Computed values

According to PET-OMat-S (machine-learned potential), IrRu8 (C2/m) has a volume of 13.9 Å³ per atom.